Calcium incorporated on the aluminum sublattice paired with carbon incorporated on the oxygen sublattice (Ca_Al–C_O) in sapphire (alumina) (lowest-energy configuration for each charge state) was studied in hybrid DFT (HSE06) (remark: its two charges lie on unlike sites or axes; not checked against measurements), where its (+1/-1) charge transition level above the VBM equals 3.91 eV, its pressure derivative of the (+1/-1) level position above the valence-band maximum equals -2 meV/GPa and its linear pressure coefficient of E_CBM − ε(+1/-1) equals 53 meV/GPa.
Within DD-r2SCAN, interstitial Fe in monoclinic HfO2 in P21/c (net spin 3 μB at charge +1 and 2 μB at charge 0) is found to have a (+1/0) charge transition level above the VBM of 5.28 eV and a (+1/0) charge transition level below the CBM of 1.30 eV.
Cr_W in free-standing monolayer Janus 2H-WSSe was studied in dielectric-dependent range-separated hybrid r2SCAN (remark: such values missed their lab check), where its (0/-1) charge transition level above the VBM equals 2.01 eV, its (0/-1) charge transition level below the CBM equals 0.76 eV, its ε(0/-1) − E_vac equals -4.11 eV, its (-1/-2) charge transition level above the VBM equals 3.00 eV, its (-1/-2) charge transition level below the CBM equals -0.24 eV and its ε(-1/-2) − E_vac equals -3.11 eV.
Platinum incorporated on the yttrium sublattice (Pt_Y) in trigonal yttrium oxyfluoride was studied in G₀W₀@r2SCAN + r2SCAN relaxation energies (remark: spin-orbit coupling matters here, and is left out; less sure for a partly filled d or f shell; the carriers may be the host's own; a charge may not be stable; the host's gap may be too narrow; not converged with the cell's size; not checked against measurements), where its (+3/+2) charge transition level above the VBM equals 0.66 eV.
Within DD-RSH-CAM, the tantalum interstitial (Ta_i) in wurtzite aluminum nitride (remark: a lower state may be missing; spin-orbit coupling matters here, and is left out; less sure for a partly filled d or f shell; a charge may not be stable; this method missed its lab check) is found to have a (-1/-2) charge transition level above the VBM of 6.18 eV and a (-1/-2) charge transition level below the CBM of 0.22 eV.
Within hybrid DFT (HSE06), the tungsten interstitial (W_i) in cubic MgZn7Se8 (magnesium zinc selenide) in #216 (alloy with ordered site occupancies) (remark: a lower state may be missing; spin-orbit coupling matters here, and is left out; less sure for a partly filled d or f shell; the host's gap may be too narrow; this method missed its lab check) is found to have a (+3/+2) charge transition level above the VBM of 0.90 eV, a (+3/+2) charge transition level below the CBM of 1.60 eV, a (+2/+1) charge transition level above the VBM of 1.63 eV, a (+2/+1) charge transition level below the CBM of 0.86 eV, a (+1/0) charge transition level above the VBM of 2.35 eV and a (+1/0) charge transition level below the CBM of 0.14 eV.
Within DD-r2SCAN, the potassium interstitial paired with carbon incorporated on the oxygen sublattice (K_i–C_O) in alpha-quartz silica (lowest-energy configuration for each charge state) (remark: not checked against measurements) is found to have a (0/-1) charge transition level above the VBM of 6.07 eV, a pressure derivative of the (0/-1) level position above the valence-band maximum of 1 meV/GPa and a linear pressure coefficient of E_CBM − ε(0/-1) of 128 meV/GPa.
C on O's site in MgO in Fm-3m (net spin 1 μB at charge +3 and 2 μB at charge +2, in a metastable form at charge +2) was studied in hybrid DFT (HSE06) (remark: it has rearranged away from the named sites; one charge is never the lowest (negative U)), where its (+3/+2) charge transition level above the VBM equals 4.01 eV and its (+3/+2) charge transition level below the CBM equals 2.53 eV.
C substituting for Te beside an empty Te site in the other Te sublayer of an unsupported 2H-MoTe2 monolayer was studied in r2SCAN+rVV10+SOC (remark: such values missed their lab check), where its (-1/-2) charge transition level above the VBM equals 1.55 eV, its (-1/-2) charge transition level below the CBM equals -0.51 eV and its ε(-1/-2) − E_vac equals -3.40 eV.
Mn on Al's site in Al7BN8 in Cm (an ordered alloy, on the 4b site with 4 N neighbours at a mean 1.90 Å) was studied in DD-RSH-CAM (remark: less sure for a partly filled d or f shell; this method missed its lab check), where its (+2/+1) charge transition level above the VBM equals 0.95 eV, its (+2/+1) charge transition level below the CBM equals 4.94 eV, its (+1/0) charge transition level above the VBM equals 1.45 eV, its (+1/0) charge transition level below the CBM equals 4.44 eV, its (0/-1) charge transition level above the VBM equals 2.27 eV and its (0/-1) charge transition level below the CBM equals 3.63 eV.
As measured, Si (Fd-3m) has a defect level above the valence band of 0.27 eV (for C, interstitial C, donor (+/0)) and a defect level below the conduction band of 0.9 eV (for C, donor (+/0), interstitial). Within DD-r2SCAN, interstitial C in diamond cubic Si in Fd-3m (net spin 1 μB at charge +1 and 0 μB at charge 0) is found to have a (+1/0) charge transition level above the VBM of 0.33 eV and a (+1/0) charge transition level below the CBM of 0.82 eV.
Within hybrid DFT (HSE06), boron incorporated on the lanthanum sublattice (B_La) in A-lanthanum oxide (remark: r2SCAN misplaces the host's 4f levels; the carriers may be the host's own; a charge may not be stable; the host's gap may be too narrow) is found to have a (+3/+2) charge transition level above the VBM of 0.81 eV, a (+3/+2) charge transition level below the CBM of 4.42 eV, a (+2/0) charge transition level above the VBM of 1.27 eV and a (+2/0) charge transition level below the CBM of 3.96 eV.
Within hybrid DFT (HSE06), the silicon interstitial (Si_i) in cubic MgZn3Se4 (magnesium zinc selenide) in #215 (alloy with ordered site occupancies) (remark: a lower state may be missing; a charge may not be stable; the host's gap may be too narrow; this method missed its lab check) is found to have a (+2/+1) charge transition level above the VBM of 1.55 eV, a (+2/+1) charge transition level below the CBM of 1.09 eV, a (+1/0) charge transition level above the VBM of 1.61 eV and a (+1/0) charge transition level below the CBM of 1.02 eV.
Antisite silicon on the carbon sublattice paired with magnesium incorporated on the silicon sublattice (Si_C–Mg_Si) in 4H-silicon carbide (Si at the h site, C at the k site, total moment 2 μB for q = +2 and 1 μB for q = +1, metastable geometry for q = +2) was studied in hybrid DFT (HSE06) (remark: it has rearranged away from the named sites; one charge is never the lowest (negative U)), where its (+2/+1) charge transition level above the VBM equals 0.81 eV and its (+2/+1) charge transition level below the CBM equals 2.33 eV.
Within HISS, copper incorporated on the titanium sublattice (Cu_Ti) in tetragonal strontium titanate (total spin moment of 1 μB in the +2 charge state and 0 μB in the +1 charge state) (remark: depends on the cell's size; the host itself traps this carrier about as well; may include a distortion of the host itself; this method missed its lab check) is found to have a (+2/+1) charge transition level above the VBM of 0.80 eV and a (+2/+1) charge transition level below the CBM of 3.26 eV.
A vacancy on the oxygen sublattice paired with silicon incorporated on the hafnium sublattice (V_O–Si_Hf) in HZO in #7 (O site, CN = 2 Hf + 1 Zr, ⟨d⟩ = 2.11 Å, M = 1 μB (q = +1) and 0 μB (q = 0), metastable geometry for q = +1) was studied in DFT (r2SCAN) (remark: it has rearranged away from the named sites; one charge is never the lowest (negative U); this method missed its lab check), where its (+1/0) charge transition level above the VBM equals 2.01 eV and its (+1/0) charge transition level below the CBM equals 2.46 eV.